First-principles data

With PBEsol, we obtain for In$_{2}$SiZr (I4/mmm) a formation energy of -0.3 eV per atom.
With rSCAN, we obtain for Al$_{3}$As$_{3}$GaSb (Cm) (remark: doubtful: it includes the strain energy of another functional's geometry) a formation energy of -0.5 eV per atom.
Calculations on La3YO8 (Cm) with MACE-MPA-0 (machine-learned potential) yield a formation energy of -3.1 eV per atom.
With r²SCAN, we obtain for Sr3Sc2O7 (I4/mmm) a formation energy of -3.0 eV per atom.
Calculations on AuBr$_{4}$K$_{2}$ (P4/mmm) with MS-PBEl yield a formation energy of -1.1 eV per atom.
With r²SCAN, we obtain for RuPt3 (Pmmm) a formation energy of 0.0 eV per atom.
With HSE06, we obtain for HfSi$_{2}$Ta (P4/mmm) (remark: doubtful: it includes the strain energy of another functional's geometry) a formation energy of -0.2 eV per atom.
Calculations on AlIn$_{2}$ (I4/mcm) with SevenNet-l3i5 (machine-learned potential) (remark: doubtful: it relaxed to a cell whose proportions differ from the given one's by over 8%) yield a formation energy of 0.1 eV per atom.
With RPA@r2SCAN, we obtain for Mo$_{2}$TaW (C2/m) a formation energy of -0.1 eV per atom.
With PBEsol, we obtain for Ba$_{2}$O$_{6}$ScZr (Fm-3m) a formation energy of -3.1 eV per atom.
Calculations on C$_{2}$NbV$_{2}$ (C2/c) with PET-OMat-S (machine-learned potential) yield a formation energy of -0.5 eV per atom.
With r²SCAN, we obtain for InNb$_{2}$O$_{8}$Y (P2) a formation energy of -3.0 eV per atom.